Calculated properties

1. SrHfPd2 [No. 123]: HSE06 lowest ω_opt(Γ) (< 0 if imaginary) 57.46 cm^-1
2. GaAlNAs [No. 115], on the lattice of GaAlNP: r²SCAN lowest ω_opt(Γ) (< 0 if imaginary) 75.54 cm^-1